DFT results

Formula  Space group  System  Theory  Remark  Result
8-cation-layer free-standing (100) slab of NaCl-type MgO (Fm-3m)  -  2×2 slab, coverage of 5 H₂O per 35 Å² on each face  r2SCAN+rVV10  not checked against measurements  change from the bulk in the spacing between cation layers 1 and 2 (counted from the surface, mean of both faces) 2.2 %; change from the bulk in the spacing between cation layers 2 and 3 (counted from the surface, mean of both faces) -0.3 %; change from the bulk in the spacing between cation layers 3 and 4 (counted from the surface, mean of both faces) 0.1 %; change from the bulk in the spacing between cation layers 4 and 5 (counted from the surface, mean of both faces) 0.0 %
the Ti-terminated rock-salt TiN(111) / fcc Ir(111) junction  -  listed from the bottom up, matched at 13:16 surface cells, strained by up to 0.4%, each crystal's close-packed rows turned from the last one's by 14°  DFT-r2SCAN  an idealized interface  net Bader charge per area of the lower TiN 8.3 e/nm²; net Bader charge per area of the upper Ir -8.3 e/nm²
non-crystalline Ga-Zn oxide of metal composition Ga:Zn = 5:1  -  O atom (bonded to 2 Ga and 1 Zn at 1.83 to 2.04 Å), quenched structure 2, no defects  HSE06 on r2SCAN geometries  such values missed their lab check; a learned potential made the glass; the sign means little, as η is near 1  quadrupole coupling C_Q of ¹⁷O -4.97 MHz
LN  R3c  LiNbO₃-type, uniaxial tension along [21̄1̄0], other stress components relaxed  DFT-r2SCAN  -  volume change (at 8.7% tensile strain) 6.3 %; volume change (at 10% tensile strain) 7.6 %; volume change (at 12.5% tensile strain) 10.1 %
HCOOH + Br → HCOO + HBr reaction with all species adsorbed on Mo(321)  -  -  harmonic transition-state theory on optB88-vdW//rev-vdW-DF2  the same calculation in rev-vdW-DF2 missed its lab check on barriers  log10 of the forward rate constant in s⁻¹ (200 °C, per site at unit coverages) -0.2; log10 of the forward rate constant in s⁻¹ (300 °C, per site at unit coverages) 2.3; log10 of the forward rate constant in s⁻¹ (400 °C, per site at unit coverages) 4.1; log10 of the backward rate constant in s⁻¹ (300 °C, per site at unit coverages) 11.9
CuAl  C2/m  interstitial Cu, beta = 125°  DFT-r2SCAN  this method missed its lab check on diffusion in compounds  migration barrier (along b) 1.35 eV; activation energy of diffusion, formation plus migration (along b, stoichiometric crystal at 300 °C) 1.88 eV
the reaction CH3C(O)2CHC(CH3)O* + O* → CH3C(O)2CHC(CH2)O* + OH* on Ru(10-15)  -  -  harmonic transition-state theory on rev-vdW-DF2  this method missed its lab check on barriers  log10 of the forward rate constant in s⁻¹ (200 °C, per site at unit coverages) 0.6; log10 of the forward rate constant in s⁻¹ (300 °C, per site at unit coverages) 2.7; log10 of the forward rate constant in s⁻¹ (400 °C, per site at unit coverages) 4.1; log10 of the backward rate constant in s⁻¹ (300 °C, per site at unit coverages) 0.3
electron-impact polar dissociation of Ca(OH) gas to OH⁻ + Ca⁺  -  -  PBE0-D3(BJ)//ωB97X-D3(BJ)  not checked against measurements  thermochemical threshold energy at 0 K 8.52 eV
gaseous Co(MeCp)(CO)2⁺  -  doublet, cation of: dicarbonyl(methylcyclopentadienyl)cobalt  ωB97X-D3(BJ)  -  shortest Co-C distance (center to ligand) 1.857 Å; longest Co-C distance (center to ligand) 2.140 Å; C-Co-C angle 101 degrees; C-Co-MeCp angle 126 degrees
gaseous SiH3(SiMe3)  -  name: (trimethylsilyl)silane  ωB97X-D3(BJ)  -  Hirshfeld charge on the central Si atom 0.17 e; Hirshfeld charge on each lone H on the central Si -0.08 e; Hirshfeld charge on the trimethylsilyl ligand 0.06 e
one fluorine atom introduced into the amorphous Ti₄₂Si₈N₅₀ structure  -  in one cell, at the highest saddle of the easiest endless path, with nearby atoms Si 1.71, Ti 2.23, Ti 2.40, Ti 2.42 Å away  DFT-r2SCAN  a learned potential made the glass  Bader charge of F -0.92 e; rough partial volume of F 1.6 Å³; largest displacement of a host atom (one of N) 1.16 Å
amorphous InGaZnO₄ quenched at 3 K/ps  -  O atom (bonded to 1 Ga and 3 Zn; 3.93 Å from the defect) at interstitial H (charge +1; as a hydroxyl; nearest metals Ga at 2.3 Å, Ga at 2.6 Å, In at 2.8 Å, In at 3.1 Å and In at 3.1 Å)  DFT-r2SCAN  not checked against measurements; a learned potential made the glass; without the cell's charged background, about 0.2 eV higher per unit of positive charge; with the core hole its sign may differ  initial-state O 1s binding-energy shift (relative to its element's mean in the defect-free film) 0.27 eV; initial-state O 1s binding-energy shift (relative to the same atom without the defect) 0.07 eV